Computed values

crystal	space group	functional	formation energy [eV per atom]
monoclinic V₂O(PO₄)	C2/c	PBE0	-2.65
orthorhombic Co₃Si	Cmcm	PBEsol	-0.39
monoclinic Ag₂ZnRuO₄	P2₁/m	r2SCAN	-0.89
CaLuAgTe3	Pnma	r2SCAN+rVV10	-1.27